Q: What does r2SCAN meta-GGA give for the (10-10) surface of Au5CuSn6 (space group P-31m) (19.3 Å film)?
A: The mean distance to the nearest neighbour is 2.737 Å, the distance between the film's outermost nuclei is 17.18 Å and the shortest distance between two atoms is 2.685 Å.